With a mean-field microkinetic model on optB88-vdW//rev-vdW-DF2 (worse than guessing on published processes), we obtain for thermal ALD of Ru on Ru(10-11) using Ru(cymene)(chd) followed by O2 and then H2 (doses: 10 Pa for 2 s then 100 Pa for 10 s then 100 Pa for 10 s, with 5 s purges, chd: 1,3-cyclohexadiene, cymene: p-cymene) (remark: this model missed its lab check; the model has no sink for the precursor's carbon, so any that stays limits growth; no sign that the precursor is stable; saturation is unsure, as dense layers rebuild the surface; the window has gaps) a T_max of the ALD window (temperature scan from 50 to 400 °C) of 400 °C.
With a mean-field microkinetic model on optB88-vdW//rev-vdW-DF2 (worse than guessing on published processes), we obtain for [RhCl(PF3)2]2 + HCOOH thermal ALD of Rh on an Rh(111) substrate (doses: 10 Pa for 2 s then 100 Pa for 10 s, with 5 s purges) (remark: this model missed its lab check) a T_max of the ALD window (temperature scan from 50 to 400 °C) of 250 °C.
Calculations on two-step Ir-on-Ir(211) thermal ALD (first Ir(MeCp)(1,3-cyclohexadiene), then O2) (doses: 10 Pa for 2 s then 100 Pa for 10 s, with 5 s purges, chd: 1,3-cyclohexadiene) with a mean-field microkinetic model on rev-vdW-DF2 (worse than guessing on published processes) (remark: this model missed its lab check; every site acts as a step edge in the model; the precursor already loosens a ligand as it lands; the model has no sink for the precursor's carbon, so any that stays limits growth; no sign that the precursor is stable; crowding rests on a rough rule; rests on which adsorbates are assumed to crowd each other; the precursor may go on decomposing, so the real window may end far lower; the film may be impure; by-products leave only because the model's crowding weakens their binding; the window has gaps; near this end, the outcome rests on a by-product's vapour pressure, which is very unsure; near this end, growth that counts as self-limited may still rise with the dose) yield a T_max of the ALD window (temperature scan from 50 to 400 °C) of 400 °C.
Calculations on thermal ALD of Cu on Cu(111) from Cu(hfac)2, then O2, then H2 (doses: 10 Pa for 2 s then 100 Pa for 10 s then 100 Pa for 10 s, with 5 s purges, hfac: hexafluoroacetylacetonate) with a mean-field microkinetic model on optB88-vdW//rev-vdW-DF2 (worse than guessing on published processes) (remark: this model missed its lab check; the precursor already loosens a ligand as it lands; the model has no sink for the precursor's carbon, so any that stays limits growth; no sign that the precursor is stable; saturation is unsure, as dense layers rebuild the surface; the window has gaps) yield a T_max of the ALD window (temperature scan from 50 to 400 °C) of 400 °C.